Computed values

Ti5Co2 in C2/c, at 5 GPa by r2SCAN (remark: doubtful: the cell's symmetry or starting geometry may have kept it from a lower structure) => electronic DOS in a window of about ±0.4 eV centered on the Fermi energy 0.927 states/eV per atom
NbWS5 in P21/m by rev-vdW-DF2 => electronic DOS in a window of about ±0.4 eV centered on the Fermi energy 0.167 states/eV per atom
rhombohedral ZrMnY₂S₆ in R3, no. 146, up-up-down spin configuration by LDA => max. atomic spin moment m_s 4.178 Bohr magnetons, energy difference ΔE with respect to the FM-initialised solution -21.97 meV per Mn atom
cubic Al₂Co in Fm3̄m, no. 225 by vdW-DF3-opt1 => V/N 14.7 A^3/atom
tetragonal Ag₄Au in I4/m, no. 87 by PBEsol => electronic DOS in a window of about ±0.2 eV centered on the Fermi energy 0.261 states/eV per atom, VRH shear modulus G 36.03 GPa, Hill-averaged Young's modulus 98.91 GPa, elastic constant C11 170.3 GPa, elastic constant C12 104.8 GPa, elastic constant C13 115.0 GPa
Nb4Cu3Rh in Pmmm by PET-OMat-S (machine-learned potential) => V/N 15.4 A^3/atom
Mn3AuN in P-4m2, -3% biaxial strain in the (110) plane by PBEsol+DMFT => max. long-lived d moment (PM state) 3.517 Bohr magnetons, highest instantaneous on-site magnetic moment of the d electrons 3.687 Bohr magnetons
tetragonal CoNiMo₂ in P4/mmm, no. 123, fixed Mo₂RhCo cell by WC (remark: doubtful) => mean Fermi speed 3.278 10⁵ m/s
A-type La₂O₃ by LAK => calculated smallest valence-to-conduction band gap at the same k-point 4.435 eV; vs observed: La2O3 (C-form, Ia-3): optical gap 5.6 eV (film, onset of strong absorption, UV absorption edge)
monoclinic GaMgSiN₃ in Cc, no. 9 by mTASK (remark: doubtful) => directionally averaged hole effective mass (harmonic mean) 1.260 m₀
hexagonal Ga₃Pd₂RhLa₃ in P6̄2m, no. 189 by OFR2 (remark: doubtful: it includes the strain energy of another functional's geometry) => heat of formation -0.85 eV/atom
rhombohedral CoRuSi₄ in R3̄m, no. 166, at 20 GPa by r2SCAN => calculated bandgap energy 0.00 eV
cubic CuFe₃O in Pm3̄m, no. 221 by r2SCAN => compression modulus 118 GPa
orthorhombic BrF₅ in Cmc2₁, no. 36 by HSE06+D3 (remark: doubtful: two programs disagree under rev-vdW-DF2) => directionally averaged hole effective mass (harmonic mean) 2.481 m₀
Sn2SeTe in Cm, +1% uniaxial strain along [100] by r2SCAN+rVV10 => distance from Te to its farthest first-shell neighbor 3.368 Å, mean strain normal to the load axis -0.118 %
hexagonal NpBr₃ in P6₃/m, no. 176 by r2SCAN => heat of formation -2.09 eV/atom; vs observed: formation enthalpy -725 kJ/mol (hexagonal, 298 K)
hexagonal MoHfN₂ in P6̄m2, no. 187, -0.75% biaxial strain parallel to (101̄0) by PBEsol => electronic DOS in a window of about ±0.2 eV centered on the Fermi energy 0.367 states/eV per atom, energy relative to the unstrained structure 1.997 meV/atom, average in-plane stress (tensile positive) -3.656 GPa
rhombohedral Al₃Tl₂In₂Sb₇ in R3m, no. 160 by PET-OMat-S (machine-learned potential) (remark: without LO-TO splitting) => top zone-centre optical mode 302 cm⁻¹
orthorhombic HgBa₂As₂ in Cmc2₁, no. 36 by HSE06 => calculated smallest valence-to-conduction band gap at the same k-point 0.646 eV
tetragonal SnAlPt₂Ca in P4/nmm, no. 129 by PBEsol => compression modulus 105 GPa
orthorhombic Ag₃Ni₃Ru₂ in Pmm2, no. 25 by PBEsol => net magnetization 0.63 μB per atom
cubic Al₃Fe₅ in Im3̄m, no. 229, +1% biaxial strain parallel to (001) by MEAM (force field) => energy relative to the unstrained structure 1.225 meV/atom, average in-plane stress (tensile positive) 1.608 GPa
MoAg in R-3m by PBEsol => V/N 15.8 A^3/atom
alpha-CF₄, at 4 GPa by DD-r2SCANH => calculated bandgap energy 17.43 eV